Simulation summary

| compound | case | functional | remark | result |
|---|---|---|---|---|
| (0001)-oriented hexagonal La2O3 with a hydroxylated surface carrying 10.0 OH sites per nm² | O atom (in C4H13HfN2O; bonded to H and Hf; accepting an H bond from O) of the adsorbed product of the step O-Hf(NMe2)3* + H2O → O-Hf(NMe2)2(OH)* + HNMe2 (earlier: Hf(NMe2)4 binds at O-H and loses NMe2 as HNMe2), adsorbed at a surface density of 0.83 × 10¹⁴ per cm² | r2SCAN+rVV10 | one of several forms of this termination; the surface is metastable, as it has a lower form; the product may have lower forms | O–H bond length 0.96 Å; O–Hf bond length 2.08 Å; H···acceptor distance of the hydrogen bond accepted from O 1.99 Å; Δz above the uppermost heavy atom of the adsorbate-free surface 2.2 Å |
| hydroxylated rutile SnO2(110) with 4.7 terminal and 4.7 bridging OH per nm² | surface O atom (bonded to H and Sn, and to Zn of the adsorbate; 0.1 Å above the adsorbate-free surface's top heavy atom) beside the adsorbed product of the step O-H* + ZnEt2 → O-ZnEt* + C2H6, adsorbed at a surface density of 0.78 × 10¹⁴ per cm² | r2SCAN+rVV10 | the product may have lower forms | O–H bond length 0.97 Å; O–Sn bond length 2.09 Å; surface–adsorbate O–Zn bond length 1.98 Å |
| clean β-Ga2O3(010) surface | surface O atom (bonded to H and 2 Ga; level with the adsorbate-free surface's top heavy atom) beside reacted H2 (split into H (on Ga) and H (on O)), adsorbed at a surface density of 0.73 × 10¹⁴ per cm² | r2SCAN+rVV10 | the surface is metastable, as it has a lower form; other products may be lower | O–H bond length 0.97 Å; shortest O–Ga bond length 1.82 Å; longest O–Ga bond length 2.03 Å |
| clean W(110) | O atom (in OH; bonded to H, and to 3 W of the surface) of the adsorbed product of the step H2O → OH* + H* (H2O dissociates at a bond to H), adsorbed at a surface density of 0.88 × 10¹⁴ per cm² | r2SCAN+rVV10 | the product may have lower forms | O–H bond length 0.96 Å; minimum O–W bond distance to the substrate 2.12 Å; longest O–W bond length to the surface 2.25 Å; Δz above the uppermost heavy atom of the adsorbate-free surface 1.4 Å |
| OH-terminated anatase TiO2(001) (4.7 terminal OH nm⁻²) | O atom (in C2H7O3Ti; bonded to H and Ti; accepting an H bond from O, donating an H bond to O) of the adsorbed product of the step O-Ti(OMe)3* + H2O → O-Ti(OH)(OMe)2* + MeOH (earlier: Ti(OMe)4 monomer binds at O-H and loses OMe as MeOH), adsorbed at a surface density of 0.78 × 10¹⁴ per cm² | r2SCAN+rVV10 | the real surface's full reconstruction is left out; the product may have lower forms | O–H bond length 0.97 Å; O–Ti bond length 1.84 Å; H···acceptor distance of the hydrogen bond accepted from O 1.83 Å; d(H···O) of the donated H-bond 1.98 Å; Δz above the uppermost heavy atom of the adsorbate-free surface 1.4 Å |
| a-InGaZnO4 functionalized with OH at 6.9 groups/nm² | surface O atom (bonded to H and In, and to Zn of the adsorbate; donating an H bond to O; 2.1 Å below the adsorbate-free surface's top heavy atom) beside the adsorbed product of the step O-H* + O-ZnEt* → (O)2Zn* + C2H6 (earlier: ZnEt2 binds at O-H and loses Et as C2H6), adsorbed at a surface density of 0.86 × 10¹⁴ per cm² | r2SCAN+rVV10 | one small patch, and a learned potential made the glass; the surface is metastable, as it has a lower form; the product may have lower forms | O–H bond length 0.99 Å; O–In bond length 2.30 Å; surface–adsorbate O–Zn bond length 1.86 Å; d(H···O) of the donated H-bond 1.65 Å |
| hydroxylated bixbyite Y2O3(111), with 3.1 bridging OH per nm² | surface O atom (bonded to H and 3 Y; 0.6 Å below the adsorbate-free surface's top heavy atom) beside reacted acetic acid (split into C2H3O2 (on Y) and H (on O)), coverage 0.52 per nm² | r2SCAN+rVV10 | other products may be lower | O–H bond length 0.96 Å; shortest O–Y bond length 2.35 Å; longest O–Y bond length 2.48 Å |
| a-Al2O3 functionalized with OH at 7.2 groups/nm² | surface O atom (bonded to H and 2 Al; donating an H bond to O; 2.5 Å below the adsorbate-free surface's top heavy atom) beside the adsorbed product of the step O-H* + TiCl4 → O-TiCl3* + HCl, adsorbed at a surface density of 0.90 × 10¹⁴ per cm² | r2SCAN+rVV10 | one small patch, and a learned potential made the glass; the surface is metastable, as it has a lower form; the product may have lower forms | O–H bond length 1.02 Å; shortest O–Al bond length 1.78 Å; longest O–Al bond length 1.79 Å; d(H···O) of the donated H-bond 1.56 Å |
| clean Al(111) | O atom (in OH; bonded to H, and to 2 Al of the surface) of the adsorbed product of the step H2O → OH* + H* (H2O dissociates at a bond to H), adsorbed at a surface density of 0.91 × 10¹⁴ per cm² | r2SCAN+rVV10 | the product may have lower forms | O–H bond length 1.00 Å; distance from adsorbate O to the bonded surface Al atom 1.88 Å; Δz above the uppermost heavy atom of the adsorbate-free surface 1.2 Å |
| a-Ta2O5 functionalized with OH at 4.7 groups/nm² | surface O atom (bonded to H and Ta, and to Ti of the adsorbate; donating an H bond to O; 1.2 Å below the adsorbate-free surface's top heavy atom) beside the adsorbed product of the step O-H* + TiCl4 → O-TiCl3* + HCl, adsorbed at a surface density of 0.79 × 10¹⁴ per cm² | r2SCAN+rVV10 | one small patch, and a learned potential made the glass; the surface is metastable, as it has a lower form; the product may have lower forms | O–H bond length 0.98 Å; O–Ta bond length 2.07 Å; surface–adsorbate O–Ti bond length 2.01 Å; d(H···O) of the donated H-bond 1.96 Å |
| bare (-111) surface of monoclinic ZrO2 | O atom (bonded to H and C, and to Zr of the surface; donating an H bond to O) of intact adsorbed EtCOOH, adsorbed at a surface density of 0.75 × 10¹⁴ per cm² | r2SCAN+rVV10 | at best metastable, as a reacted form is lower; a bond of the surface opens | O–H bond length 0.99 Å; O–C bond length 1.50 Å; distance from adsorbate O to the bonded surface Zr atom 2.24 Å; d(H···O) of the donated H-bond 1.88 Å; Δz above the uppermost heavy atom of the adsorbate-free surface 0.7 Å |
| clean Co(0001) | O atom (bonded to H and O) of intact adsorbed H2O2, adsorbed at a surface density of 1.19 × 10¹⁴ per cm² | r2SCAN+rVV10 | at best metastable, as a reacted form is lower | O–H bond length 0.98 Å; interatomic distance between bonded O atoms 1.47 Å; Δz above the uppermost heavy atom of the adsorbate-free surface 3.0 Å |
| hydroxylated m-HfO2(-111) surface with terminal OH, bridging OH and H2O coverages of 2.3, 2.3 and 2.3 nm⁻² | surface O atom (bonded to H and Hf, and to In of the adsorbate; accepting an H bond from O; 0.3 Å below the adsorbate-free surface's top heavy atom) beside the adsorbed product of the step O-H* + InMe3 → O-InMe2* + CH4, adsorbed at a surface density of 0.76 × 10¹⁴ per cm² | r2SCAN+rVV10 | the product may have lower forms | O–H bond length 0.97 Å; O–Hf bond length 2.17 Å; surface–adsorbate O–In bond length 2.21 Å; H···acceptor distance of the hydrogen bond accepted from O 2.03 Å |
| hydroxylated α-quartz SiO2(0001) (9.7 geminal OH/nm²) | surface O atom (bonded to H and Si, and to In of the adsorbate; donating an H bond to O; 0.2 Å below the adsorbate-free surface's top heavy atom) beside the adsorbed product of the step O-H* + InMe3 → O-InMe2* + CH4, adsorbed at a surface density of 0.70 × 10¹⁴ per cm² | r2SCAN+rVV10 | the product may have lower forms | O–H bond length 0.99 Å; O–Si bond length 1.64 Å; surface–adsorbate O–In bond length 2.37 Å; d(H···O) of the donated H-bond 1.68 Å |
| AlN(0001), with OH on three in four of the top Al atoms and H2O on the rest | surface O atom (bonded to H and Al; accepting an H bond from O; level with the adsorbate-free surface's top heavy atom) beside reacted acetic acid (split into C2H3O2 (on Al) and H (on O)), coverage 1.00 per nm² | r2SCAN+rVV10 | the slab has an unscreened polarization field; the surface is metastable, as it has a lower form; other products may be lower | O–H bond length 0.96 Å; O–Al bond length 1.76 Å; H···acceptor distance of the hydrogen bond accepted from O 1.67 Å |
| hydroxylated wurtzite ZnO(0001) (5.6 bridging OH/nm²) | surface O atom (bonded to H and 2 Zn; accepting an H bond from O; 0.2 Å above the adsorbate-free surface's top heavy atom; one of 2 alike) beside reacted AlCl3 (split into AlCl2 (on O and Zn) and Cl (on Zn)), adsorbed at a surface density of 0.92 × 10¹⁴ per cm² | r2SCAN+rVV10 | the slab has an unscreened polarization field; other products may be lower | O–H bond length 0.96 Å; shortest O–Zn bond length 2.04 Å; longest O–Zn bond length 2.11 Å; H···acceptor distance of the hydrogen bond accepted from O 1.77 Å |